harmonic transition-state theory on RPBE//rev-vdW-DF2 run on reaction AlH3(N(CH3)3)* → AlH3* + N(CH3)3* on Rh(111) precovered with 1.3 hfac per nm², 1.57 nm² cell, hfac: hexafluoroacetylacetonate (remark: only an estimate, as no saddle converged; may be too fast, as any rise to the separated fragments isn't counted) finished: decadic logarithm of the reactive sticking coefficient at 300 °C in the absence of blocking by the layer = 0.0